- CCHCHCHCHC* dissociation to CCHCHCHCC* + H* over Si-terminated TiSi(210) (lattice constants b < c < a): RPBE//rev-vdW-DF2 energy barrier for the surface reaction from the adsorbed initial state 1.41 eV
- surface reaction CH2CHCCH_ads → CH2CHCC_ads + H_ads on single-crystal Ru(10-15): RPBE//rev-vdW-DF2 energy barrier for the surface reaction from the adsorbed initial state 0.15 eV, transition-state level on the energy profile, with the gas-phase reactant as zero -2.64 eV
- the reaction AlH(CH3)F* → AlHF* + CH3* on Al-terminated RuAl(100): optB88-vdW//rev-vdW-DF2 (remark: the same calculation in rev-vdW-DF2 missed its lab check) energy barrier for the surface reaction from the adsorbed initial state 1.33 eV, transition-state level on the energy profile, with the gas-phase reactant as zero -1.04 eV
- the reaction HCOOH* → HCOO* + H* on Mo(110) precovered with 2.3 (Cp) per nm², 1.75 nm² cell: optB88-vdW//rev-vdW-DF2 (remark: the same calculation in rev-vdW-DF2 missed its lab check on clean surfaces' barriers) energy barrier for the surface reaction from the adsorbed initial state 0.53 eV, activation barrier for the back reaction starting from separately adsorbed products 1.83 eV
- the reaction SiH2F* → SiHF* + H* on Si-terminated MnP-type RhSi(011) (axes b < a < c): rev-vdW-DF2 (remark: this method missed its lab check; the saddle is mainly another motion than the bond's breaking) energy barrier for the surface reaction from the adsorbed initial state 0.17 eV
- the reaction SiCl3N(C(CH3)(NCH(CH3)2))(CH(CH3)2)* → iPr-amd* + SiCl3* on Co/Si-terminated CoSi(100), iPr-amd: N,N'-diisopropylacetamidinate: rev-vdW-DF2 (remark: this method missed its lab check; a lower, chelated state may have been missed; only an estimate, as no saddle converged; further bonds break past the saddle) energy barrier for the surface reaction from the adsorbed initial state 0.66 eV
- C2H5* → C2H4* + H* on the Si-terminated Mo3Si(110) surface: rev-vdW-DF2 (remark: this method missed its lab check) energy barrier for the surface reaction from the adsorbed initial state 1.15 eV
- CH3C(N)NC(CH)O* dissociation into CH3C(N)N* and CHCO* on Cu(111): r2SCAN+rVV10//rev-vdW-DF2 (remark: the same calculation in rev-vdW-DF2 missed its lab check) energy barrier for the surface reaction from the adsorbed initial state 1.00 eV